{"compound": "FeTi₂S₄", "space_group": "Fd3̄m", "method": "SevenNet-l3i5 (machine-learned potential)", "remark": "not the ground state; without LO-TO splitting", "highest Γ-point phonon frequency [cm-1]": 411}